Computed values

compound, case, functional, remark, ΔE_elec of reaction [eV], "thermodynamic driving force as ΔG of reaction at 200 °C, each gas at 1 bar [eV]", "thermodynamic driving force as ΔG of reaction at 300 °C, each gas at 1 bar [eV]", "thermodynamic driving force as ΔG of reaction at 400 °C, each gas at 1 bar [eV]"
the reaction 74/7 Ni2Si(s) + Ni(CO)4(g) → 5/7 Ni31Si12(s) + 2 SiO2(s) + 4 C(s), -, rev-vdW-DF2, "this method missed its lab check, putting depositions too far uphill", -9.59, -7.83, -7.49, -7.15
reaction Mo(CH2CHCH2)Cp(CO)2(g) + 9 H2O2(g) → Mo(s) + 10 CO2(g) + 14 H2(g), -, optB88-vdW//rev-vdW-DF2, "this method missed its lab check, putting depositions too far uphill", -24.06, -34.40, -36.01, -37.63
reaction Ir(CH2CHCHCH2)Cp(g) + 47/2 H2O2(g) → Ir(s) + 9 CO2(g) + 29 H2O(g), -, r2SCAN+rVV10//rev-vdW-DF2, "this method missed its lab check, putting depositions too far uphill", -77.04, -86.13, -87.93, -89.69
the reaction 2 RuCl4(g) + 14 SiH3Cl(g) → Ru2Si3(s) + 11 SiCl2(g) + 21 H2(g), -, optB88-vdW//rev-vdW-DF2, "this method missed its lab check, putting depositions too far uphill", 1.86, -8.51, -10.43, -12.36
reaction Ru(CH2CHCHCH2)(CO)3(g) + 1/3 (CH3)3CNH2(g) → Ru(s) + CH2CHCHCH2(g) + 5/6 CH3CCH(g) + 3/2 CO2(g) + 1/3 HCN(g), -, rev-vdW-DF2, "this method missed its lab check, putting depositions too far uphill", 1.72, -0.03, -0.37, -0.70
reaction Rh(C2H4)2(acac)(g) + 23/2 O3(g) → Rh(s) + 2 C2H4(g) + 5 CO2(g) + 23/2 O2(g) + 7/2 H2O(g), acac: acetylacetonate, RPBE//rev-vdW-DF2, "this method missed its lab check, putting depositions too far uphill", -40.50, -47.06, -48.43, -49.78
reaction 2 Ni(dmap)2(g) + SiH3CH3(g) → Ni2Si(s) + 4 CH3N(CH3)CH2C(CH3)O(g) + 3 H2(g) + CH4(g), dmap: 1-dimethylamino-2-propoxide, r2SCAN+rVV10//rev-vdW-DF2, "this method missed its lab check, putting depositions too far uphill", 0.74, -4.18, -5.06, -5.95
the reaction 4 IrAl(s) + Ir(acac)3(g) → 2 Al2O3(s) + 5 Ir(s) + 39/4 C(s) + 21/4 CH4(g), acac: acetylacetonate, rev-vdW-DF2, "this method missed its lab check, putting depositions too far uphill", -17.81, -19.94, -20.29, -20.63
the reaction 3 MoO2Cl2(g) + SiCl4(g) + 11 H2(g) → Mo3Si(s) + 10 HCl(g) + 6 H2O(g), -, optB88-vdW//rev-vdW-DF2, "this method missed its lab check, putting depositions too far uphill", 4.59, 4.47, 4.21, 3.97
the reaction Ni(PF3)4(g) + Si2H6(g) → NiSi2(s) + 4 PF3(g) + 3 H2(g), -, RPBE//rev-vdW-DF2, "this method missed its lab check, putting depositions too far uphill", 0.38, -3.13, -3.78, -4.42
reaction 3 IrF6(g) + 35/4 SiH4(g) → Ir3Si5(s) + 15/4 SiF4(g) + 16 H2(g) + 3 HF(g), -, RPBE//rev-vdW-DF2, "this method missed its lab check, putting depositions too far uphill", -40.08, -45.85, -46.99, -48.17
reaction Sc(Me-amd)Cp2(g) + 3 Al(CH3)3(g) → Al3Sc(s) + 21/5 CpH(g) + 2 HCN(g) + 47/5 H2(g), "Me-amd: N,N'-dimethylacetamidinate", RPBE//rev-vdW-DF2, "this method missed its lab check, putting depositions too far uphill", 10.54, 2.73, 1.48, 0.22
reaction 31 NiCp2(g) + 12 SiHCl3(g) + 167 H2(g) → Ni31Si12(s) + 155 C2H4(g) + 36 HCl(g), -, optB88-vdW//rev-vdW-DF2, "this method missed its lab check, putting depositions too far uphill", -30.40, -19.81, -22.13, -23.81
reaction IrSi(s) + SiHCl3(g) → 1/4 Ir4Si5(s) + 3/4 SiCl4(g) + 1/2 H2(g), -, rev-vdW-DF2, not checked against measurements, -0.13, -0.17, -0.18, -0.18
reaction Ru(acac)2(CO)2(g) + SiCl4(g) + 9 H2(g) → RuSi(s) + 5 C2H4(g) + 2 CO(g) + 4 HCl(g) + 4 H2O(g), acac: acetylacetonate, RPBE//rev-vdW-DF2, "this method missed its lab check, putting depositions too far uphill", 2.64, -0.61, -1.43, -2.22
reaction TiBr4(g) + 7/2 [AlH(CH3)2]2(g) → TiAl2(s) + 4 Al(CH3)2Br(g) + AlH2(CH3)(g) + 5 CH4(g), -, r2SCAN+rVV10//rev-vdW-DF2, "this method missed its lab check, putting depositions too far uphill", -1.23, -4.57, -5.29, -6.00
"deposition of TiSi2(s) from Ti(C6H6)2(g) and 2 SiH2I2(g), releasing 2 C6H6(g) and 4 HI(g)", -, rev-vdW-DF2, "this method missed its lab check, putting depositions too far uphill", 0.71, -1.16, -1.52, -1.88
reaction Mo(s) + MoOCl3(g) → 3/2 MoCl2(s) + 1/2 MoO2(s), -, rev-vdW-DF2, "this method missed its lab check, putting depositions too far uphill", -2.56, -1.25, -0.99, -0.74
the reaction IrF6(g) + 5/2 SiH3Cl(g) → IrSi(s) + 3/2 SiF4(g) + 5/2 H2(g) + 5/2 HCl(g), -, RPBE//rev-vdW-DF2, "this method missed its lab check, putting depositions too far uphill", -12.54, -14.17, -14.49, -14.81
reaction WBr5(g) → W(s) + 5/2 Br2(g), -, RPBE//rev-vdW-DF2, "this method missed its lab check, putting depositions too far uphill", 3.13, 2.23, 2.05, 1.88
reaction Co(tmeda)Cl2(g) + 3/2 Si2H6(g) → CoSi2(s) + tmeda(g) + SiCl2(g) + 9/2 H2(g), tmeda: tetramethylethylenediamine, r2SCAN+rVV10//rev-vdW-DF2, "this method missed its lab check, putting depositions too far uphill", -0.25, -2.65, -3.09, -3.53
heterogeneous reaction WO2Cl2(gas) + 2 SiCl4(gas) + 7 H2(gas) → WSi2(solid) + 10 HCl(gas) + 2 H2O(gas), -, r2SCAN+rVV10//rev-vdW-DF2, "this method missed its lab check, putting depositions too far uphill", 5.85, 4.53, 4.17, 3.83
the reaction 12 CoSi2(s) + Co(Me-amd)2(g) → Si3N4(s) + 13 CoSi(s) + 8 SiC(s) + 9 H2(g), "Me-amd: N,N'-dimethylacetamidinate", r2SCAN+rVV10//rev-vdW-DF2, "this method missed its lab check, putting depositions too far uphill", -11.09, -16.03, -16.67, -17.30